Computed values

crystal	space group	functional	formation energy [eV per atom]
KNaZrF6	#129	DFT (r2SCAN)	-3.6
spodiosite-type Ca2(AsO4)Cl	-	DFT (r2SCAN)	-2.6
CsScSe2	#166	DFT (PBE)	-1.6
Ca2Zr5O12	#2	DFT (PBE)	-3.3
LaBiAl2O6	#26	DFT (r2SCAN)	-2.9
Lu2Mn3Ir	#194	DFT (r2SCAN)	-0.4
As2I4·H2O	#1	r2SCAN+D4	-0.4
K3VSe4	I-43m	DFT (PBE)	-1.0
Fe3VO6	#12	r2SCAN+U	-1.9
TiV2S4	C2/m	DFT (r2SCAN)	-1.4
Li3Co2(PO4)(P2O7)	P1	DFT (r2SCAN)	-2.2
La2ThC2	#164	r2SCAN+rVV10	-0.3